First-principles data

Formula & System & Method & Remark & Result \\
\hline
amorphous Ga-Zn-O with Ga:Zn = 2:1 & Zn atom (bonded to 4 O and 1 H; to 3 O without the defect; 2.07 Å from the defect) at an O vacancy holding one H (charge +1; as H on metal; the missing O was bonded to 2 Ga and 1 Zn; nearest metals Ga at 2.1 Å, Zn at 2.4 Å, Ga at 2.5 Å, Ga at 2.6 Å and Zn at 3.2 Å) & r2SCAN & such values missed their lab check; a learned potential made the glass & C_Q(⁶⁷Zn) 37.1 MHz; η$_Q$ 0.76 \\
amorphous In-Ga-Zn oxide (In:Ga:Zn = 1:3:6) & Zn atom (bonded to 4 O; 3.98 Å from the defect) at an O vacancy holding one H (charge -1; as H on metal; the missing O was bonded to 1 Ga and 3 Zn; nearest metals Zn at 1.9 Å, Zn at 2.0 Å, Ga at 2.1 Å, Zn at 2.7 Å and Ga at 2.8 Å) & HSE06 on r2SCAN geometries & such values missed their lab check; a learned potential made the glass; metals trap two of the electrons, and in HSE06 such forms are almost never as stable as charge +1 & C_Q(⁶⁷Zn) -15.7 MHz \\
amorphous indium gallium zinc oxide with an atomic ratio of In:Ga:Zn = 1:2:1 & Zn atom (bonded to 4 O; 3.63 Å from the defect) at interstitial H (charge -1; as H on metal; nearest metals In at 1.7 Å, Ga at 2.5 Å, Ga at 3.1 Å, Ga at 3.1 Å and In at 3.2 Å) & LAK on r2SCAN geometries & such values missed their lab check; a learned potential made the glass; usually not the lowest form at this charge & C_Q(⁶⁷Zn) -25.7 MHz \\
amorphous InGaZnO$_4$ quenched at 270 K/ps & Zn atom (bonded to 3 O; to 4 O without the defect; 1.91 Å from the defect) at an O vacancy with one H 4.6 Å away (charge +1; as H on metal; the missing O was bonded to 1 In and 3 Zn; the metals nearest to the vacant site are Zn at 1.9 Å, Zn at 2.3 Å, In at 2.6 Å, Zn at 2.9 Å and Ga at 3.2 Å) & LAK on r2SCAN geometries & such values missed their lab check; a learned potential made the glass; includes a lasting rearrangement of the glass & C_Q(⁶⁷Zn) 51.2 MHz \\
amorphous In-Ga-Zn oxide (In:Ga:Zn = 3:2:1) & Zn atom (bonded to 4 O; 2.95 Å from the defect) at interstitial H (charge -1; as a hydroxyl; nearest metals Ga at 2.4 Å, In at 2.8 Å, Zn at 2.9 Å, Zn at 3.0 Å and Ga at 3.6 Å) & r2SCAN & such values missed their lab check; a learned potential made the glass; it may ionize in a larger cell; metals trap two of the electrons, and in HSE06 such forms are almost never as stable as charge +1; includes a lasting rearrangement of the glass & C_Q(⁶⁷Zn) 25.9 MHz; η$_Q$ 0.63 \\
amorphous In-Zn-O with In:Zn = 1:2 & Zn atom (bonded to 4 O at 1.93 to 2.04 Å), non-defective cell, melt-quench realization 7 & HSE06 on r2SCAN geometries & such values missed their lab check; a learned potential made the glass & C_Q(⁶⁷Zn) -18.1 MHz \\
amorphous Ga-Zn-O with Ga:Zn = 1:5 & Zn atom (bonded to 4 O; 3.94 Å from the defect) at an O vacancy with one H 2.8 Å away (charge -1; as H on metal; the missing O was bonded to 1 Ga and 2 Zn; the metals nearest to the vacant site are Zn at 1.5 Å, Ga at 1.6 Å, Zn at 1.9 Å, Zn at 3.2 Å and Zn at 3.5 Å) & HSE06 on r2SCAN geometries & such values missed their lab check; a learned potential made the glass; metals trap two of the electrons, and in HSE06 such forms are almost never as stable as charge +1; the sign means little, as η is near 1 & C_Q(⁶⁷Zn) 21.4 MHz \\
amorphous indium gallium zinc oxide with an atomic ratio of In:Ga:Zn = 1:3:2 & Zn atom (bonded to 4 O at 1.92 to 2.12 Å), non-defective cell, melt-quench realization 6 & HSE06 on r2SCAN geometries & such values missed their lab check; a learned potential made the glass & C_Q(⁶⁷Zn) 31.8 MHz \\